Computed values

When dilute B_{Ge} in trigonal FeMnGe in #164 is calculated with DFT-r2SCAN (remark: with a chemical potential of -0.2 eV for the replaced atom), the enthalpy of solution from the pure element is 0.44 eV.
When an isolated Zr solute atom in D03 AlCu₃ is calculated with DFT-r2SCAN (remark: it replaces Al; with a chemical potential of -0.61 eV for the replaced atom), the enthalpy of solution from the pure element is 0.59 eV.
When an isolated Se solute atom in bcc elemental chromium is calculated with DFT-r2SCAN (remark: it replaces Cr), the enthalpy of solution from the pure element is 1.57 eV, the dissolution energy at saturation is 3.01 eV, the volume change of the host lattice is 1.5 Å³ per solute atom and the magnetic moment m of the solute is 0.1 μ_B.
When an isolated Au solute atom in orthorhombic AlPtCa in #62 is calculated with DFT-r2SCAN (remark: it replaces Pt; with a chemical potential of -2.37 eV for the replaced atom), the enthalpy of solution from the pure element is -1.49 eV.
When a dilute Co solute in SrNiSn3 in I4mm is calculated with DFT-r2SCAN (remark: it replaces Ni; with a chemical potential of -0.42 eV for the replaced atom), the enthalpy of solution from the pure element is 0.24 eV.
We ran DFT-r2SCAN on an isolated Cu solute atom in orthorhombic CoMnP in #62 (remark: it replaces Co; with a chemical potential of -0.81 eV for the replaced atom) and found that its enthalpy of solution from the pure element is 0.43 eV.
When an isolated Y solute atom in elemental bismuth-II is calculated with r2SCAN+rVV10 (remark: it replaces Bi), the enthalpy of solution from the pure element is -1.28 eV and the volume change of the host lattice is 1.5 Å³ per solute atom.
When an isolated Al solute atom in hexagonal Ti₃SiN₂ in #194 is calculated with DFT-r2SCAN (remark: it replaces Si; with a chemical potential of -0.39 eV for the replaced atom), the enthalpy of solution from the pure element is -0.47 eV.
We ran DFT-r2SCAN on a dilute Mn solute in Y5Ru2 in C2/c (remark: it replaces Y; with a chemical potential of -0.26 eV for the replaced atom) and found that its enthalpy of solution from the pure element is 0.54 eV.
We ran DFT-r2SCAN on an isolated Sn solute atom in α-zirconium monosilicide in #62 (remark: it replaces Si; with a chemical potential of -1.24 eV for the replaced atom) and found that its enthalpy of solution from the pure element is 0.37 eV.
When an isolated Si solute atom in 1T-hafnium(IV) telluride is calculated with r2SCAN+rVV10 (remark: it replaces Hf; with a chemical potential of -2.89 eV for the replaced atom), the enthalpy of solution from the pure element is 0.65 eV.
We ran DFT-r2SCAN on an isolated Bi solute atom in tetragonal VTiN₂ in #123 (remark: it replaces V; with a chemical potential of -1.68 eV for the replaced atom) and found that its enthalpy of solution from the pure element is 6.60 eV.